First-principles data

GeInO7ScSi (P1) | PBE | atomic volume: 12.6 A^3/atom